[hybrid DFT (HSE06)] CdCo2P2 [I4/mmm], +0.75% equibiaxial strain in (100): density of electronic states g(E) within roughly 0.2 eV on either side of the Fermi level = 0.288 states/eV per atom, ΔE vs. the undeformed cell = 1.257 meV per atom, mean in-plane stress σ∥ (positive = tensile) = 2.071 GPa
[DFT (r2SCAN)] MgScRhSn [F-43m]: density of electronic states g(E) within roughly 0.2 eV on either side of the Fermi level = 0.508 states/eV per atom, direction-averaged Drude plasma frequency = 5.483 eV, ρ0λ averaged over transport directions = 10.84 10⁻¹⁶ Ω m²
[DFT (PBEsol)] BaMgIn3 [I-4m2], +1% equibiaxial strain in (001): density of electronic states g(E) within roughly 0.2 eV on either side of the Fermi level = 0.343 states/eV per atom, ΔE vs. the undeformed cell = 1.364 meV per atom, mean in-plane stress σ∥ (positive = tensile) = 0.689 GPa
[HISS] TaGe2 [P4/nmm]: density of electronic states g(E) within roughly 0.2 eV on either side of the Fermi level = 0.305 states/eV per atom
[rev-vdW-DF2] Zr3N2 [R-3m]: density of electronic states g(E) within roughly 0.2 eV on either side of the Fermi level = 0.518 states/eV per atom
[rVV10] Hf6PtAl2 [P-62m], at 8 GPa: density of electronic states g(E) within roughly 0.2 eV on either side of the Fermi level = 0.813 states/eV per atom
[hybrid DFT (HSE06)] Au2ZnGa2 [P-3m1], at the lattice parameters of Pt2ZnGa2: density of electronic states g(E) within roughly 0.2 eV on either side of the Fermi level = 0.163 states/eV per atom
[rev-vdW-DF2] GaSi2Ge [R3m]: density of electronic states g(E) within roughly 0.2 eV on either side of the Fermi level = 0.395 states/eV per atom, Fermi velocity averaged over the Fermi surface = 9.935 10⁵ m/s
[DFT (r2SCAN)] HfCuPd3Zn [R3m]: density of electronic states g(E) within roughly 0.2 eV on either side of the Fermi level = 0.489 states/eV per atom
[optB86b-vdW] Mg2ZrPt3 [P4/mmm], at the lattice parameters of Mg2TaPt3: density of electronic states g(E) within roughly 0.2 eV on either side of the Fermi level = 0.392 states/eV per atom
[mBEEF] Cu5Si [P-62m], under uniaxial strain of -1% in the [11-20] direction: density of electronic states g(E) within roughly 0.2 eV on either side of the Fermi level = 0.293 states/eV per atom, ΔE vs. the undeformed cell = -0.206 meV per atom, applied uniaxial stress (σ > 0 for tension) = 0.205 GPa
[DFT (PBEsol)] Ga3Al2P4Bi [R3m]: density of electronic states g(E) within roughly 0.2 eV on either side of the Fermi level = 0.131 states/eV per atom, Voigt–Reuss–Hill shear modulus = 30.54 GPa, Hill-averaged Young's modulus = 79.94 GPa, C11 = 117.3 GPa, C12 = 50.12 GPa, C13 = 41.37 GPa
[DFT-LDA] TaW2N3 [Cm]: density of electronic states g(E) within roughly 0.2 eV on either side of the Fermi level = 0.433 states/eV per atom
[DFT (r2SCAN)] Pt8NiPd [P4/m], -0.8% equibiaxial strain in (001) (remark: doubtful: the cells may be in different spin or electronic states, so their differences needn't come from the stated change): density of electronic states g(E) within roughly 0.2 eV on either side of the Fermi level = 1.215 states/eV per atom, spin polarization near EF = -9.77 %, maximum atom-resolved spin moment = 1.107 μB, ΔE vs. the undeformed cell = -0.298 meV per atom, mean in-plane stress σ∥ (positive = tensile) = -1.958 GPa
[revTPSS] CuAl4Si [R-3m]: density of electronic states g(E) within roughly 0.2 eV on either side of the Fermi level = 0.312 states/eV per atom
[BEEF-vdW] CaAg3Ga2 [P6/mmm]: density of electronic states g(E) within roughly 0.2 eV on either side of the Fermi level = 0.423 states/eV per atom
[mBEEF] W4Nb3 [I4/mmm]: density of electronic states g(E) within roughly 0.2 eV on either side of the Fermi level = 0.461 states/eV per atom
[r2SCAN+SOC] BaIr2B2 [Fddd]: density of electronic states g(E) within roughly 0.2 eV on either side of the Fermi level = 0.207 states/eV per atom
[DFT (r2SCAN)] Sr3MgAg2 [P4/mmm]: density of electronic states g(E) within roughly 0.2 eV on either side of the Fermi level = 0.874 states/eV per atom, direction-averaged Drude plasma frequency = 4.829 eV, ab-plane unscreened plasma frequency = 4.972 eV, Drude plasma energy ħω_p along the c axis = 4.529 eV, ρ0λ averaged over transport directions = 13.40 10⁻¹⁶ Ω m², basal-plane ρλ = 12.77 10⁻¹⁶ Ω m²
[hybrid DFT (HSE06)] AgZn2Ga [R3m]: density of electronic states g(E) within roughly 0.2 eV on either side of the Fermi level = 0.267 states/eV per atom, Fermi velocity averaged over the Fermi surface = 10.30 10⁵ m/s
[r2SCAN+rVV10] PdAg2Sn4 [R-3m]: density of electronic states g(E) within roughly 0.2 eV on either side of the Fermi level = 0.415 states/eV per atom
[DFT-LDA] HfZrN2 [P4/mmm]: density of electronic states g(E) within roughly 0.2 eV on either side of the Fermi level = 0.300 states/eV per atom, Fermi velocity averaged over the Fermi surface = 10.28 10⁵ m/s, energy per atom referenced to the P63/mmc structure = 38.61 meV per atom
[DFT (PBEsol)] Mg6AuZn [I4/mmm]: density of electronic states g(E) within roughly 0.2 eV on either side of the Fermi level = 0.369 states/eV per atom, Voigt–Reuss–Hill shear modulus = 16.09 GPa, Hill-averaged Young's modulus = 43.38 GPa, C11 = 85.96 GPa, C12 = 15.30 GPa, C13 = 45.68 GPa
[DFT (r2SCAN)] Ni6GeAs [P4/mmm]: density of electronic states g(E) within roughly 0.2 eV on either side of the Fermi level = 0.608 states/eV per atom
[PBEsol+SOC] HfTiNbZn [P4mm]: density of electronic states g(E) within roughly 0.2 eV on either side of the Fermi level = 1.116 states/eV per atom, Fermi velocity averaged over the Fermi surface = 3.180 10⁵ m/s
[WC] TaSi [I4_1/amd], at the lattice parameters of TaAl: density of electronic states g(E) within roughly 0.2 eV on either side of the Fermi level = 0.776 states/eV per atom, Fermi velocity averaged over the Fermi surface = 4.271 10⁵ m/s
[DFT (r2SCAN)] Mg5Zr3 [I4/mmm]: density of electronic states g(E) within roughly 0.2 eV on either side of the Fermi level = 1.025 states/eV per atom
[DFT-LDA] VNi [P2_1/m]: density of electronic states g(E) within roughly 0.2 eV on either side of the Fermi level = 1.242 states/eV per atom, Fermi velocity averaged over the Fermi surface = 2.494 10⁵ m/s
[WC] Sc3PtO [Pm-3m]: density of electronic states g(E) within roughly 0.2 eV on either side of the Fermi level = 1.191 states/eV per atom
[rVV10+SOC] HfMoSe2Te2 [P-6m2]: density of electronic states g(E) within roughly 0.2 eV on either side of the Fermi level = 0.429 states/eV per atom
[DFT (PBEsol)] CrAl3 [I4/mmm] (remark: not the ground state): density of electronic states g(E) within roughly 0.2 eV on either side of the Fermi level = 0.526 states/eV per atom, Fermi velocity averaged over the Fermi surface = 2.085 10⁵ m/s, spin polarization near EF = 63.91 %, maximum atom-resolved spin moment = 1.116 μB
[HISS] SrRhNi [Imma]: density of electronic states g(E) within roughly 0.2 eV on either side of the Fermi level = 0.453 states/eV per atom